## RbZnSeH (space group R-3m)
DFT-PBEsol results
hole mass (harmonic mean over directions): 0.615 m_e